Computed values

Formula  Space group  Case  Functional  Remark  Result
Hg2SnSe2Te  Imm2, #44  -  PBEsol  -  volume 25.3 Å³ per atom
B2 AuMg  -  +3.6% [001] uniaxial strain  EAM (force field)  -  energy relative to the unstrained cell -2.160 meV/atom; uniaxial stress, positive in tension -1.074 GPa
PbGe  R-3m, #166  -  rev-vdW-DF2  -  lattice constant a 3.475 Å; lattice constant c 31.61 Å; density 8.435 g/cm³; mean distance to the nearest neighbour 2.732 Å
CuBiTe2  Pnma, #62  -  MACE-MPA-0 (machine-learned potential)  -  shear modulus (Hill average) 12.93 GPa; Young's modulus (Hill average) 34.81 GPa; Poisson's ratio (Hill average) 0.346; longitudinal speed of sound in a polycrystal 2.767 km/s; transverse speed of sound in a polycrystal 1.343 km/s; elastic Debye temperature 143.7 K
gallium  Cmce, #64  (001)-plane biaxial strain: -1.2%  LDA  -  density of states within about 0.2 eV of the Fermi level 0.207 states/eV per atom
germanium nitride  I-43d, #220  -  PBE  -  lowest optical phonon at the zone centre (negative if imaginary) 143.4 cm⁻¹; mean electronic relative permittivity 5.881
Sn2GeSi  P3m1, #156  -  HSE06  doubtful: the step to a band edge, which was taken from another method's bands, may not hold here  computed band gap 0.00 eV
TaV4Si3  I4/mcm, #140  -  r2SCAN  -  density of states within about 0.4 eV of the Fermi level 0.701 states/eV per atom